DFT results

According to DFT (LDA), Gd-doped m-ZrO₂ (P21/c), 6.25 cat% Gd, with 1.56% compensating O vacancies (fully relaxed, single Zr₃₀Gd₂O₆₃ SQS) (remark: not checked against measurements) has a total energy relative to the ferroelectric orthorhombic phase (Pca21) of -26.5 meV per formula unit. According to PBE0-D3(BJ), the gas-phase reaction CH3I → CH2I + H has a R(C-H_LG) in the reactant, LG = leaving group of 1.085 Å, a summed Wiberg-Mayer bond order to the departing ligand of 0.94, a relaxed force constant of the bond that breaks of 551 N/m, a q_Bader(leaving ligand) in the reactant of 0.05 e and an electronic bond dissociation energy without fragment relaxation of 465 kJ/mol. At the RPBE//rev-vdW-DF2 level, SiO/NiSi₂(111) (Si-terminated) (remark: the same calculation in rev-vdW-DF2 missed its lab check) shows an energy of adsorption (negative = exothermic) of -2.12 eV and a formation energy E_f with respect to gaseous H₂O, SiH₄ and H₂ of -0.76 eV. At the hybrid DFT (HSE06) level, Co migration by the interstitial mechanism in diamond cubic Si [Fd-3m] (path: the lowest for long-range travel, charge 0) shows a migration energy ΔE_m of 0.17 eV. According to B2GP-PLYP-D3(BJ)//ωB97X-D3(BJ), vapor-phase RhH(CO)₄ splitting into neutral RhH(CO)₃ and CO fragments (remark: not checked against measurements) has a BDE at 0 K of 0.95 eV. According to DFT (r2SCAN), the B(Ga)–Va(Ga) center in GaAs (charge -3, atom: As with 1 B at 2.13 Å and 2 Ga at 2.45 to 2.46 Å, 2.1 Å from the defect) has a ground-state partial charge on arsenic from Bader analysis of -0.39 e and a change in As Bader charge relative to the perfect crystal of 0.28 e. At the r2SCAN+rVV10 level, H₂ adsorbed on hydroxylated wurtzite ZnO(10-10), with 3.0 terminal OH, 3.0 bridging OH and 3.0 H₂O per nm² (adsorbed without dissociation, 0.75/nm²) shows a net charge of the adsorbed species by Bader partitioning of 0.00 e and a change in vacuum level on adsorption of -0.01 eV. At the G0W0 from r2SCAN + r2SCAN relaxation energies level, interstitial Pd in α-Al2O3 [R-3c] (remark: a lower state may be missing; the guest may have taken a host atom's site; less sure for a partly filled d or f shell; an unsure finite-size correction; the host's gap may be too narrow; not converged with the cell's size; not checked against measurements) shows a trap level E_t − E_v (4+/3+) of 2.18 eV. According to LAK on r2SCAN geometries, a Zn atom (bonded to 5 O; 4.00 Å from the defect) at interstitial H (charge -1; as a hydroxyl; nearest metals Ga at 2.4 Å, Zn at 2.5 Å, Zn at 2.5 Å, Zn at 2.6 Å and Zn at 3.0 Å) in a-Ga-Zn-O (cation ratio Ga:Zn = 1:5) (remark: such values missed their lab check; a learned potential made the glass; it may ionize in a larger cell; metals trap two of the electrons, and in HSE06 such forms are almost never as stable as charge +1; includes a lasting rearrangement of the glass) has an electric quadrupole interaction constant C_Q(⁶⁷Zn) of 18.2 MHz. According to LAK on r2SCAN geometries, a Ga atom (bonded to 4 O and 1 H; to 4 O without the defect; 2.18 Å from the defect) at interstitial H (charge -1; as H on metal; nearest metals Ga at 1.7 Å, Ga at 2.0 Å, Ga at 2.2 Å, Ga at 2.7 Å and Ga at 2.9 Å) in a-Ga-Zn-O (cation ratio Ga:Zn = 5:1) (remark: such values missed their lab check; a learned potential made the glass; usually not the lowest form at this charge) has a C_Q (e²qQ/h) of ⁷¹Ga of -20.0 MHz. At the r2SCAN+rVV10//rev-vdW-DF2 level, the SiF₂N(CH₃)₂ adsorbate on a Mo/Si-terminated (110) slab of tetragonal MoSi₂ (remark: the same calculation in rev-vdW-DF2 missed its lab check) shows a formation energy w.r.t. CH₄(g), NH₃(g), SiH₄(g), HF(g) and H₂(g) of -2.75 eV. According to transition-state theory on RPBE//r2SCAN+rVV10, the etch step *HfF5 + HCl(g) → *HfF5-Cl + H (on 1 O) (HCl splitting its H-Cl bond) on amorphous-phase HfO₂, θ(F) = 6.7 nm⁻² (at a site where one Hf atom starts bonded to F at 1.89, F at 2.06, F at 2.09, F at 2.15, F at 2.16, O at 1.96 Å, 1.19 nm² cell) (remark: not checked against measurements; one patch of a glass that a learned potential made; one site of one small amorphous model; the surface is metastable, as it has a lower form) has a log10 of the reaction rate per free site (s⁻¹) from the gas at 1 Torr and 25 °C of -5.4, a log10 of the reaction rate per free site (s⁻¹) from the gas at 1 Torr and 250 °C of -2.2 and a log10 of the reaction rate per free site (s⁻¹) from the gas at 1 Torr and 600 °C of -0.3. At the HSE06 on r2SCAN+rVV10 geometries level, polar orthorhombic (Pca21) Hf0.5Zr0.5O2 with La on 3.12% of the cation sites, Al on 3.12% of the cation sites and compensating vacancies on 1.56% of the O sites (stress-free, one quasi-random Hf15Zr15LaAlO63 cell, lowest unconstrained path found for polarization reversal in 32 formula units) (remark: not checked against measurements) shows a polarisation switching barrier of 25.3 meV per formula unit. According to detailed balance with unit sticking on rev-vdW-DF2, Mo(321) with adsorbed CH₃CH₂CH₃ (remark: this method missed its lab check on binding energies) has a lg(k_des/s⁻¹) at T = 200 °C of 11.1, a lg(k_des/s⁻¹) at T = 300 °C of 11.9 and a lg(k_des/s⁻¹) at T = 400 °C of 12.5. At the r2SCAN molecular dynamics level, one impact of a neutral 25 eV Ar atom on amorphous SiO2 with 1.4 free OH per nm² (incident along the normal, aimed at a point 0.1 Å from the highest Si atom, on a line that passes 1.28 Å from O at the top and 1.96 Å from H 0.1 Å above the top, slab at 0 K, depths below the host's highest atom, negative above it) (remark: one trajectory, not a mean; a learned potential made the glass) shows a distance from the projectile to the nearest atom at 65.8 fs of 3.03 Å, a distance from the projectile to the nearest atom at 80.8 fs of 3.62 Å and a distance from the projectile to the nearest atom at 95.8 fs of 3.65 Å. At the DFT (r2SCAN) level, the Al(Ga)–Gaᵢ center in beta-Ga₂O₃ [C2/m] (charge +1, on the Ga site with 4 O at 1.84 to 1.87 Å, atom: O with 1 Al at 1.72 Å and 2 Ga at 1.85 to 1.92 Å, 1.7 Å from the defect) shows a ground-state partial charge on oxygen from Bader analysis of -1.44 e and a change in O Bader charge relative to the perfect crystal of -0.14 e.